Simulation summary

According to DFT-HSE06, InPd3 (space group Immm, No. 71) has a density of states within about 0.4 eV of the Fermi level of 0.282 states/eV per atom.

According to HSE12s, Zr2VSe5S (space group Cm, No. 8) (remark: doubtful: the run may have ended in a false, metastable or unconverged electronic or spin state) has a density of states within about 0.4 eV of the Fermi level of 0.308 states/eV per atom, a spin polarisation near the Fermi level of 31.50 % and a largest spin moment on one atom of 1.835 μB.

According to PBEsol+SOC, Co6In2CN (space group Fm-3m) has a density of states within about 0.4 eV of the Fermi level of 0.902 states/eV per atom, a largest spin moment on one atom of 0.762 μB and a largest orbital moment on one atom, in size of 0.040 μB.

According to OFR2, delta3-molybdenum mononitride has a density of states within about 0.4 eV of the Fermi level of 0.395 states/eV per atom.

At the DFT (LDA) level, SnAu4Sb (space group P4mm, No. 99) shows a density of states within about 0.4 eV of the Fermi level of 0.334 states/eV per atom.

At the DFT-PBEsol level, Al9CuTi2 (space group P-3m1, No. 164) shows a density of states within about 0.4 eV of the Fermi level of 0.420 states/eV per atom, a shear modulus (Hill average) of 68.22 GPa, a Young's modulus (Hill average) of 169.1 GPa, an elastic constant C11 of 218.6 GPa, an elastic constant C12 of 65.54 GPa and an elastic constant C13 of 50.52 GPa.

According to SG4, ZrHf3GeSi (space group C2, No. 5) has a density of states within about 0.4 eV of the Fermi level of 0.504 states/eV per atom and an energy of mixing from Hf4GeSi and Zr4GeSi in the I422 structure of 1.415 meV/atom.

At the r²SCAN+rVV10 level, nickel disilicide (space group Pnnm, No. 58) shows a density of states within about 0.4 eV of the Fermi level of 0.298 states/eV per atom.